First-principles data

According to PBEsol, neutral copper in an interstitial position (Cu_i) in Ge5Si [C2, no. 5] (48-atom host supercell, Si-rich regime) has an energy of formation of 0.77 eV.
At the r2SCAN+D4 level, a neutral copper-site vacancy (V_Cu) in CsCuS [Cmcm, no. 63] (supercell of 36 atoms) shows a net spin magnetic moment per cell of 1 μB and a maximum local spin moment of 0.097 μB.
According to PBEsol, magnesium on the silicon site (Mg_Si) in chalcopyrite ZnSiP2 [I-42d, no. 122] (1 out of 10) has a substitutional energy of 1.75 eV.
According to PBEsol, Zr2AgAl(100) surface [I4/mmm, no. 139] (d_slab = 8.6 Å) has a density of states N(E) averaged over approximately EF ± 0.2 eV of 1.024 states/eV per atom.
According to HSE12, the (100) surface of Zr4RhGa [I422] (6.6 Å film) has a calculated bandgap energy of 0.00 eV.
At the HSE06 level, a neutral tin-site vacancy (V_Sn) in Sr3PtIn3Sn2 [P31m, no. 157] (supercell of 27 atoms) shows a density of states N(E) averaged over approximately EF ± 0.4 eV of 0.332 states/eV per atom.
At the r²SCAN level, the (100) surface of BaIr2Sn2 [P4/nmm] (6.8 Å film) shows a calculated bandgap energy of 0.00 eV.
According to PET-OMat-S (machine-learned potential), ordered Zr0.75Ti1.25Si [Pm, no. 6] has a shear sound speed (polycrystalline) of 4.137 km s⁻¹ and a Debye temperature (elastic) of 528.9 K.
At the SevenNet-l3i5 (machine-learned potential) level, NaAgF2 [C2/m, no. 12] shows a softest optical mode frequency at q = 0 (negative if unstable) of 83.26 1/cm.
At the PBEsol level, FePt2Au [P4/mmm] (remark: without LO-TO splitting) shows an ω_max(Γ) of 261 1/cm.
According to PBEsol, sulfur on the iodine site (S_I) in H6AlO4I [C2/c, no. 15] (1 out of 4) has a substitutional energy of 2.66 eV.
According to PET-OMAD-S (machine-learned potential), Al2B4As3PSb2 [Cm, no. 8] has an arithmetic mean of the Voigt and Reuss shear moduli of 56.84 GPa, a Hill-averaged Young's modulus of 141.8 GPa, a maximum zone-centre vibrational frequency of the computational cell of 677.6 1/cm, a mixing enthalpy with respect to P3m1 AlB2P2Sb and P3m1 AlB2As2Sb of -21.93 meV per atom, a Poisson's ratio (Voigt–Reuss–Hill average) of 0.247 and an empirically estimated Vickers hardness of 8.583 GPa.
At the r²SCAN level, ZrSnO4(001) surface [C2/c, no. 15] (d_slab = 7.6 Å) shows an E_surf of 1.26 J m⁻².
At the PBEsol level, HfTa3C4 [Cmmm] shows a density of states N(E) averaged over approximately EF ± 0.4 eV of 0.287 states/eV per atom.
At the optB88-vdW level, MgPt2Zn2Ga2 [R-3m, no. 166] shows a density of states N(E) averaged over approximately EF ± 0.4 eV of 0.274 states/eV per atom.
At the BEEF-vdW level, Sc25Cd2N27 [Immm, no. 71] (closely spaced dopants) shows a density of states N(E) averaged over approximately EF ± 0.4 eV of 0.212 states/eV per atom.